Computed values

Formula, System, Theory, Remark, Result
asymmetric 43.1° grain boundary (3 -15 5)/(13 -9 3) (Σ37) in CsCl-type RuAl, -, LAK + Landauer transport, the same calculation in r2SCAN missed its lab check on pure metals' clean boundaries, specific resistance 1.72 fΩ m²; mean electron reflection probability (incident from the (3 -15 5) grain) 69.1 %; mean electron reflection probability (incident from the (13 -9 3) grain) 69.9 %; Landauer conductance per area 0.4047 ×10¹⁵ S/m²
bcc W(110)/B/bcc W(110) junction with 12.3 B atoms per nm², "from bottom to top, no twist between close-packed directions", r²SCAN + Landauer transport, this method missed its lab check on sharp joins of pure metals; an idealized interface, specific resistance 1.16 fΩ m²; mean electron reflection probability 48.1 %; Landauer conductance per area 0.4157 ×10¹⁵ S/m²
"asymmetrical tilt grain boundary Σ3 (44-5)/(-2-27), rotation axis [1-10], in fcc Cu", -, LAK + Landauer transport, the same calculation in r2SCAN missed its lab check, specific resistance 0.123 fΩ m²; mean electron reflection probability (incident from the (44-5) grain) 11.4 %; mean electron reflection probability (incident from the (-2-27) grain) 12.8 %; Landauer conductance per area 0.9872 ×10¹⁵ S/m²
fcc Ir(001) junction with an O areal density of 6.8 × 10¹⁸ m⁻² between the two Ir leads, "from bottom to top, no twist between close-packed directions", PBEsol + spin-orbit coupling + Landauer transport, the same calculation in r2SCAN missed its lab check on sharp joins of pure metals; an idealized interface, specific resistance 0.425 fΩ m²; mean electron reflection probability 45.2 %; Landauer conductance per area 1.062 ×10¹⁵ S/m²
the Σ11 (113)[1-10] symmetric tilt grain boundary in bcc Mo, -, r²SCAN + Landauer transport, this method missed its lab check; may not be converged, specific resistance 0.856 fΩ m²; mean electron reflection probability 51.1 %; Landauer conductance per area 0.5968 ×10¹⁵ S/m²
Σ25 (534)[11-2] symmetric tilt grain boundary in bcc Ta, -, r²SCAN + Landauer transport, this method missed its lab check; may not be converged, specific resistance 0.597 fΩ m²; mean electron reflection probability 50.6 %; Landauer conductance per area 0.8480 ×10¹⁵ S/m²